Simulation summary

Crystal  Symmetry  Theory  CBM effective mass [mₑ]
HfGe4SiN8  C2/m  PBEsol  0.22